DFT results

- nickel monoaluminide (Pm$\bar{3}$m), random substitution of aluminum by argon, concentration 12% on the aluminum sublattice, 6.1 per 100 sites overall: DFT (PBEsol) (remark: the lattice partly rebuilt itself on relaxing; a cell changed shape, which a film might not allow) shortest distance from Ar to the nearest Ar 2.70 Å, shortest distance from Ar to the nearest Al 2.43 Å, shortest distance from Ar to the nearest Ni 2.23 Å, shortest distance from Al to the nearest Al 2.55 Å, shortest distance from Al to the nearest Ni 2.22 Å, shortest distance from Ni to the nearest Ni 2.28 Å